Computed values

MoNiAu2 (P4mm), neutral Mo vacancy, 32-atom cell, from the pure elements by DFT-r2SCAN → ΔEf 1.52 eV